First-principles data

| Compound | Symmetry | Case | Functional | Remark | Result |
|---|---|---|---|---|---|
| o-HfO2 | Pca2_1 | tantalum substitutional on hafnium, overall spin moment 0 μB when the defect charge is +1, 1 μB when it is 0 | DD-r2SCAN | such barriers missed their lab check, and real ones can be far lower | classical activation energy for electron capture at charge +1, from the CC diagram 0.26 eV; nonradiative electron capture barrier in the Marcus approximation, charge state +1 before capture 0.20 eV |
| alpha-quartz SiO2 | P3221 | Ga on Si's site next to interstitial H, net spin 1 μB at charge -1 and 0 μB at charge -2, in a metastable form at charge -2 | DD-r2SCAN | it has rearranged away from the named sites; one charge is never the lowest (negative U); the pair isn't bound at some charges; such barriers missed their lab check, and real ones can be far lower | classical activation energy for electron capture at charge -1, from the CC diagram 0.01 eV; nonradiative electron capture barrier in the Marcus approximation, charge state -1 before capture 0.02 eV |
| beta-Si3N4 | P6_3/m | mercury substitutional on silicon, overall spin moment 2 μB when the defect charge is 0, 1 μB when it is -1 | DFT (r2SCAN) | the carrier changes its orbital on the way; a real capture probably passes through an excited state; from an extrapolated curve; such barriers missed their lab check, and real ones can be far lower | classical hole capture barrier at charge -1 from the configuration coordinate diagram 0.00 eV; Marcus hole-capture barrier, q = -1 0.00 eV |
| diamond-cubic Ge | - | carbon interstitial, overall spin moment 1 μB when the defect charge is +1, 0 μB when it is 0 | HISS | the spin is unsure; such barriers missed their lab check, and real ones can be far lower | classical activation energy for electron capture at charge +1, from the CC diagram 0.62 eV; nonradiative electron capture barrier in the Marcus approximation, charge state +1 before capture 0.27 eV; classical hole capture barrier at charge 0 from the configuration coordinate diagram 0.22 eV; Marcus hole-capture barrier, q = 0 0.24 eV |